Computed values

tetragonal ordered Hf$_{0.25}$Zr$_{0.75}$WAg (space group I4mm)
functional: HSE06 hybrid DFT
remark: doubtful: it includes the strain energy of another functional's geometry
energy relative to the composition-weighted average of HfWAg and ZrWAg in their P4/nmm forms: 0.903 meV per atom